First-principles data

* Mg3ZnTe4 [P-43m], Te_Zn center, at the allowed chemical potentials that minimize its formation energy: r2SCAN+rVV10 with HSE06 band edges energy of formation for net charge +3 with the electron chemical potential at the VBM 1.22 eV, energy of formation for net charge +2 with the electron chemical potential at the VBM 0.51 eV, energy of formation for net charge +1 with the electron chemical potential at the VBM 0.85 eV, energy of formation for net charge 0 with the electron chemical potential at the VBM 1.60 eV, energy of formation for net charge -1 with the electron chemical potential at the VBM 3.42 eV, energy of formation for net charge -2 with the electron chemical potential at the VBM 5.34 eV
* HfSnO4 [Cmmm], Sb on Sn's site, in the growth that favours it most: r2SCAN with HSE06 band edges energy of formation for net charge +1 with the electron chemical potential at the VBM -2.88 eV, energy of formation for net charge -1 with the electron chemical potential at the VBM 4.32 eV
* MgBeSe2 [I-42d], Al_Be center, at the allowed chemical potentials that minimize its formation energy: r2SCAN with HSE06 band edges (remark: further charges may be stable) energy of formation for net charge +1 with the electron chemical potential at the VBM -2.01 eV, energy of formation for net charge -1 with the electron chemical potential at the VBM 4.80 eV
* Zn2SeS [R3m], Li_Zn center, Wyckoff site 3a, (x, y, z) = (0, 0, 0.49), atomic chemical potentials minimizing the defect formation energy: r2SCAN with HSE06 band edges energy of formation for net charge +1 with the electron chemical potential at the VBM 1.74 eV, energy of formation for net charge 0 with the electron chemical potential at the VBM 0.99 eV, energy of formation for net charge -1 with the electron chemical potential at the VBM 1.09 eV